Simulation summary

crystal	symmetry	case	theory	remark	result	lab value
surface-bound CH3CC on PtSi (011) in the b < a < c axis setting, Si-terminated	-	-	RPBE//rev-vdW-DF2	the same calculation in rev-vdW-DF2 missed its lab check	reaction energy of formation from gaseous CH4 and gaseous H2 4.18 eV	-
H_i point defect near the interface of a-Al2O3 on a-InGa3Zn2O8	-	0.1 Å into the amorphous InGa3Zn2O8 from interface 2, bonded to 1 O at charge +1, bonded to 1 Ga + 1 In at charge -1	HISS	one site in one model; one charge is only metastable; the glass itself may hold the carrier; includes a wider rearrangement of the stack; the same calculation in HSE06 missed its lab check	(+1/-1) charge transition level above the VBM of amorphous InGa3Zn2O8 4.42 eV	-
the reaction Si2H6* + Cl* → SiH3SiH2* + HCl* on Cu(111)	-	-	RPBE//rev-vdW-DF2	not checked against measurements; an adsorbate has partly split	reaction energy for separately adsorbed reactants and products 0.69 eV	-
the gas-phase dissociative electron attachment e⁻ + ReO2(NH2) → ReO2⁻ + NH2	-	-	CCSD(T)//ωB97X-D3(BJ)	not checked against measurements; some of this molecule's thresholds have a large triples correction	thermochemical reaction threshold ΔE(0 K) 2.21 eV	-
gas-phase dissociative ionization e⁻ + BH(NMe2)2 → BH(NMe2) + NMe2⁺ + 2 e⁻	-	-	B2GP-PLYP-D3(BJ)//ωB97X-D3(BJ)	not checked against measurements; a ground state's spin is unsure; the ion is taken intact, though it has a lower isomer	thermochemical reaction threshold ΔE(0 K) 13.56 eV	-
AlMeCl2 adsorbed on Ru(0001), with a quarter layer of O in hcp hollows (2×2)	-	coverage 0.99 per nm², intact	r²SCAN+rVV10	-	shortest bond from adsorbate Cl to surface Ru 2.64 Å; shortest bond from adsorbate Al to surface O 1.77 Å; maximum change in Al–Cl bond length upon adsorption 0.179 Å; maximum change in C–H bond length upon adsorption 0.002 Å; maximum change in Al–C bond length upon adsorption 0.001 Å	-
a-Si3N4 surface bearing 4.3 NH2 groups and 4.3 NH groups per nm²	-	reaction N-H* + WF6 → N-WF5* + HF at a full inhibitor layer of acetic acid (bound by AcOH + NH2* → C2H3O2* + NH3; 4.3 per nm²), 1.16 nm² cell	optB88-vdW//r²SCAN+rVV10	not checked against measurements; its edge-sharing tetrahedra may be unusually reactive; one patch of a glass that a learned potential made; the slab has a lower form	TS energy relative to separated reactants 0.71 eV; ΔE‡ (from the adsorbed state) 1.28 eV; change in transition-state energy due to the inhibitor (inhibited − uninhibited, most favorable site on each) 1.20 eV; reaction energy with the products still adsorbed, referenced to the separated reactants -0.58 eV; overall reaction energy, separated reactants to separated products -0.09 eV	-
single Se atom on free-standing single-layer 1H-WS2 with a monovacancy in the upper S plane	-	at the transition state for passing through	r²SCAN+rVV10	bonds of the sheet break open; the guest pulls one of the sheet's atoms from its place	max. harmonic vib. freq. of the guest (frozen host) 337 1/cm; frozen-sheet ν̃_harm of the 2nd highest guest mode 300 1/cm	-
monolayer MoS2 with 8.6 Cl per nm² adsorbed	-	1.40 nm² cell	r²SCAN+rVV10	a rebuilt layer, which a real surface needn't reach	modification-induced vacuum level shift, measured against the potential deep inside the slab 1.31 eV	-
bare Mo(110)	-	reaction Ru(EtCp)2 → Ru(EtCp)* + EtCp* (Ru(EtCp)2 = bis(ethylcyclopentadienyl)ruthenium) at a full inhibitor layer of butylphosphonic acid (bound by BuPO3H2 → PC4H10O3* + ½ H2; 5.9 per nm²), less one molecule per cell,, 1.54 nm² cell, gas at 10 Pa	transition-state theory on optB88-vdW//r²SCAN+rVV10	not checked against measurements; a surface atom is drawn up, over an unknown barrier; from a constrained structure, not a true saddle; its electronic state is in doubt; the reference layer relaxed to a lower form; with estimated vibrations	log10 of the rate constant from the adsorbed state in s⁻¹ at 250 °C -69.3	-
titanium disilicide	Fddd	isolated [100] wire in vacuum, 0.75 nm in diameter,, with a the shortest axis and c the longest, 15 atoms per repeat, as Ti5Si10, 300 K, current along the wire, by projection on atomic spheres	r2SCAN meta-GGA	partly reconstructed from the ideal cut	proportion of the total ballistic conductance G_bal on atoms with reduced coordination 79.0 %	-
structurally distorted (100)-oriented cubic TaN with a bare surface	-	C atom (bonded to 2 O and C, and to N of the surface) of intact adsorbed acetic acid, coverage 0.65 per nm²	PBEsol ΔSCF on r²SCAN+rVV10 geometries	not checked against measurements; the thin slab distorts; the surface is metastable, as it has a lower form; the slab is probably too thin, so it may be 0.4 eV off; at best metastable, as a reacted form is lower	C 1s core-level shift relative to C bonded to 2 O and one C in gas-phase AcOH after adding the work function of the adsorbate-free surface -2.88 eV	-
the aqueous conversion of [NiF(OH)(H2O)4] (octahedral, triplet) to [NiF(OH)(H2O)3] (square pyramidal, triplet)	-	balanced by liquid water	ωB97M-V/SMD//B3LYP-D4 with no outer waters	not checked against measurements	standard Gibbs energy change at 25 °C 11.5 kJ mol⁻¹	-
gaseous methoxo(methyl)bis(methylcyclopentadienyl)hafnium (Hf(MeCp)2Me(OMe))	-	C atom (bonded to H, 2 C and Hf; C-C 1.41 to 1.42 Å, C-Hf 2.53 Å; one of 4 alike), isolated molecule	r²SCAN on r²SCAN+rVV10 geometries	-	ground-state QTAIM charge of C -0.22 e; Bader charge of C with the core hole (hole charge included) -1.29 e; range of initial-state C 1s core-level shifts among like atoms (max − min) 0.14 eV	-
Cl atom transfer from adsorbed SiH3Cl to the Si-terminated Mo3Si(110) surface, leaving SiH3*	-	-	harmonic transition-state theory on r²SCAN+rVV10//rev-vdW-DF2	the same calculation in rev-vdW-DF2 missed its lab check on barriers	log10 k_fwd (s⁻¹) at 200 °C 10.2; log10 k_fwd (s⁻¹) at 300 °C 10.6; log10 k_fwd (s⁻¹) at 400 °C 10.9; log10 k_b (s⁻¹ per site, unit coverages) at 300 °C 10.9; log10 of the reaction probability per gas-surface collision at 300 °C 0.0	-
clean Ga-adatom GaN(000-1)-(2×2) surface	-	reaction GeH4(g) → GeH3* + H* (dissociative adsorption; GeH3 goes to the Ga adatom and H to the N rest atom) at an adatom and the nearest rest atom (bare Ga and bare N), 1.05 nm² cell	r²SCAN+rVV10	-	ΔE_ZPE of adsorption, prior to reaction 0.02 eV; zero-point vibrational energy (ZPVE) correction to the reaction energy of the product relative to the separated reactants 0.14 eV	-
diamond cubic Si	Fd-3m	Al on Si's site next to interstitial O, charge +1, C2v symmetry	PBEsol at r²SCAN's lattice	-	length of the O–Al bond at the defect center in a supercell of 64 lattice sites with single-k-point sampling 1.811 Å	-
a-C:H (36 at.% H, C96H54)	-	reaction C=C + HF → C(F)-CH of one molecule with one C=C bond, at one 1.34 Å bond picked for a low transition state, with the attacked C bonded to 3 C, and the double bond's other C to 1 H and 2 C at angles of 116° and 128° to the bond	rev-vdW-DF2 on r²SCAN+rVV10 geometries	not checked against measurements; the glass is a bond-switching model	E(pre-reaction complex) − E(empty glass) − E(free molecule) -0.32 eV	-
amorphous SiO2 bearing 4.1 OH groups per square nanometer	-	surface O atom (bonded to Si, and to Mo of the adsorbate; accepting an H bond from O; 0.6 Å below the adsorbate-free surface's top heavy atom) beside the adsorbed product of the step O-H* + O-Mo(NtBu)2(NMe2)* → (O)2Mo(NtBu)2* + HNMe2 (earlier: Mo(NtBu)2(NMe2)2 binds at O-H and loses NMe2 as HNMe2), coverage 0.69 per nm²	r²SCAN+rVV10	one small patch, and a learned potential made the glass; the surface is metastable, as it has a lower form; the product may have lower forms	d_O-Si 1.62 Å; r(O_surf–Mo_ads) 1.98 Å; H···A hydrogen-bond length (accepted from O) 1.98 Å	-
a-InGaZnO (In:Ga:Zn = 10:1:1)	-	O atom (bonded to 3 In and 1 Ga at 2.00 to 2.39 Å), defect-free, quenched sample 1	HSE06 on r²SCAN geometries	such values missed their lab check; a learned potential made the glass	C_Q(¹⁷O) -1.69 MHz	-
gaseous Ti(NHMe)4	-	-	PBE0-D3(BJ)	-	interatomic distance between the central titanium atom and the nitrogen atom of the ligand 1.896 Å; IAO atomic charge at the Ti center 1.37 e; q(Ti) of the central atom from Bader analysis 2.15 e	-
interstitial H in amorphous In-Ga-Zn oxide (In:Ga:Zn = 5:1:6)	-	162-atom sample no. 5	HISS + transition-state theory with r²SCAN prefactors	a learned potential made the glass; the activation energy is too high, to judge by measurements	activation energy of the defect diffusion coefficient, charge +1, 100–400 °C 1.03 eV; log D_0 (base 10, D_0 in cm²/s) from the Arrhenius relation D = D_0 exp(-E_a/kT), q = +1, 100 to 400 °C -1.7	-
TiRuP	P-62m	r2SCAN structure	r²SCAN + spin-orbit coupling	-	ρλ along the a axis at constant λ 28.5 ×10⁻¹⁶ Ω m²; product of bulk resistivity and electron mean free path for current along c, with constant mean free path 8.00 ×10⁻¹⁶ Ω m²; resistivity scaling figure of merit ρλ (constant-λ approximation, from orientation-averaged σ) 15.4 ×10⁻¹⁶ Ω m²	-
a vacancy of O at the 180° domain wall on (100) in polar orthorhombic (Pca21) Hf0.5Zr0.5O2	-	with the tetragonal pattern kept and the polar layers in register, cations ordered in planes that alternate along c, charge 0, defect at (0.25, 0.75, 0.25) of the non-polar parent's cell, 3-fold O site, one defect per 51 Å² of wall	LDA on r²SCAN+rVV10 geometries	not checked against measurements	abs(ΔE) between the two domains 0.008 eV	-
copper dialuminide	I4/mcm	Ag diffusion via vacancies, on Al's site, paired with a vacancy of Al	optB86b-vdW on r²SCAN geometries	the same calculation in r2SCAN missed its lab check	E_a for diffusion at constant c_v 0.42 eV	-
diamond-cubic Ge	Fd-3m	S on Ge's site, net spin 0 μB at charge +2 and 1 μB at charge +1	r2SCAN meta-GGA	this method missed its lab check	charge-state transition level (+/2+) referenced to the VBM 0.03 eV; charge-state transition level (+/2+) under the CBM 0.42 eV	Ge (Fd-3m): defect level below the conduction band 280 meV, or 0.28 eV (for S, substitutional double donor, neutral state D0 (0/+)), defect level below the conduction band 590 meV (for S, double donor, singly ionised state D+ (+/++), substitutional)
the reaction NiCp(NO)* → Ni(cyclo[CCHCHCHCH])(NO)* + H* on Ni/Si-terminated NiSi(111)	-	-	r²SCAN+rVV10//rev-vdW-DF2	this method puts whole depositions too far uphill	reaction energy for separately adsorbed reactants and products -0.23 eV	-
bare CoSi2(111), ending in a Si-Co-Si trilayer	-	N atom (bonded to 2 Si and 2 Co of the surface) of reacted NF3 (split into N (on Co and Si) and 3 × F (on Si)), coverage 0.91 per nm²	PBEsol ΔSCF on r²SCAN+rVV10 geometries	its lab check passed, but had no case like this; other products may be lower	N 1s core-electron binding energy (CEBE) from E_F on a scale anchored to one measured line 397.07 eV	-
dissociation of an isolated BiBr2 molecule into BiBr and Br⁻ upon capture of a free electron	-	-	B2GP-PLYP-D3(BJ)//ωB97X-D3(BJ)	not checked against measurements	thermochemical reaction threshold ΔE(0 K) -0.96 eV	-
gas-phase dissociative electron attachment e⁻ + ScCl2(OMe) → ScCl2⁻ + OCH3	-	-	ωB97M-V//ωB97X-D3(BJ)	not checked against measurements; unsure, as CCSD(T) disagrees	thermochemical reaction threshold ΔE(0 K) 3.40 eV	-
gaseous Ir(hfac)(C2H4)	-	name: (ethylene)(hexafluoroacetylacetonato)iridium	B2GP-PLYP-D3(BJ)//ωB97X-D3(BJ)	not checked against measurements	vertical IP 7.99 eV; adiabatic IP 7.89 eV; vertical electron affinity 1.26 eV; EA_adiab 2.12 eV; negative-ion vertical detachment energy 2.60 eV	-
Re2Al	I4/mmm	Al_Re–V_Re defect complex	DFT (PBEsol)	the same calculation in r2SCAN missed its lab check on diffusion in compounds	activation energy for migration within the ab plane 2.39 eV; Q⊥c (formation plus migration), stoichiometric crystal at 300 °C 5.53 eV	-